Calculated properties

Within HSE06 on r2SCAN geometries, an In atom (bonded to 5 O; 3.52 Å from the defect) at an O vacancy holding one H (charge -1; as H on metal; the missing O was bonded to 2 In and 1 Ga; nearest metals Ga at 1.8 Å, In at 2.2 Å, In at 2.5 Å, Ga at 3.2 Å and In at 3.5 Å) in a-InGaZnO₄ at a low density of 5.24 g/cm³ (remark: such values missed their lab check, which had only other elements; a learned potential made the glass; metals trap two of the electrons, and in HSE06 such forms are almost never as stable as charge +1; includes a lasting rearrangement of the glass; the sign means little, as η is near 1) is found to have a ¹¹⁵In quadrupolar coupling constant C_Q of 178 MHz.